DFT results

When Y₆MoO₁₂ in R-3, no. 148 (+1.5% uniaxial strain along [11-20]) is calculated with DFT-LDA, the calculated direct band gap is 2.365 eV.